Calculated properties

When hexagonal Mg14BiSb (P-6m2) is calculated with DFT-r2SCAN, the intensity reflection coefficient at 450 nm is 83 %, the intensity reflection coefficient at 550 nm is 84 %, the intensity reflection coefficient at 633 nm is 81 % and the intensity reflection coefficient at 650 nm is 80 %.